Compound & Space group & Case & Functional & Remark & Result \\
\hline
low quartz (SiO2) & - & (C_{Si} + C_{Si}) complex, charge +1, spin 1/2, about C1 symmetry, nucleus: O with 2 Si at 1.61 Å, 2.61 Å from the atom with the most spin & DFT-HSE06 & - & isotropic ¹⁷O hyperfine coupling a -1.49 MHz; axial ¹⁷O hyperfine coupling b (A∥ = a + 2b) -6.83 MHz; quadrupole coupling eQVzz/h of ¹⁷O -5.36 MHz; field-gradient asymmetry η 0.37; net spin on the atom (in its Voronoi cell) 0.034 electrons; net s spin on the atom (in its PAW sphere) 0.001 electrons \\
monoclinic HfO2 & P2_1/c & (V_{O} + V_{Hf}) complex, charge -3, spin 1/2, on the O site with 3 Hf at a mean 2.08 Å, about C1 symmetry, nucleus: O with 4 Hf at 2.12 to 2.26 Å, 4.88 Å from the atom with the most spin & PBEsol on HSE06 geometries & - & isotropic ¹⁷O hyperfine coupling a -8.37 MHz; axial ¹⁷O hyperfine coupling b (A∥ = a + 2b) -1.17 MHz; net spin on the atom (in its Voronoi cell) 0.011 electrons \\
alpha-Al2O3 & R-3c & V_{O} defect, charge +1, spin 1/2, about C2 symmetry, nucleus: O with 4 Al at 1.86 to 2.00 Å, 1.93 Å from the atom with the most spin, mean of 2 alike & r²SCAN on HSE06 geometries & in a test radical the isotropic part was over 25% off the all-electron value & isotropic ¹⁷O hyperfine coupling a -16.4 MHz; axial ¹⁷O hyperfine coupling b (A∥ = a + 2b) -4.39 MHz \\